{"formula": "one Ta atom filling a single Si vacancy 1.9 Å beneath the Co/Si-terminated (110) facet of CoSi2", "xc": "rev-vdW-DF2", "height h of Ta above the top atoms of the bare surface [Å]": -1.79, "distance of Ta from the ideal lattice position [Å]": 0.08, "d_min(Ta–Co) [Å]": 2.34, "d_min(Ta–Si) [Å]": 2.70, "partial charge on Ta from Bader analysis [e]": 1.19, "maximum host-atom displacement [Å]": 0.18}